DFT results

| Crystal | Case | Functional | d(Si–Ge) at the TS (bond formed) [Å] | TS bond distance Si-H, shorter of the two bonds formed in the reaction [Å] | TS bond distance Si-H, longer of the two bonds formed in the reaction [Å] | TS bond length of the Si–Si bond that is cleaved [Å] | d(Si–H) at the TS (bond cleaved) [Å] | d(Ge–H) at the TS (bond cleaved) [Å] |
|---|---|---|---|---|---|---|---|---|
| H-covered Si(001)-2×1 | reaction Si3H8(g) + H* → Si2H5* + SiH4(g) (exchange with a surface group; the molecule's Si atom gives one of its own H atoms to the leaving group, and takes the surface's) at a surface Ge atom next to Ge, 2.36 nm² cell | r2SCAN+rVV10 | 3.45 | 1.62 | 2.09 | 2.84 | 1.67 | 1.58 |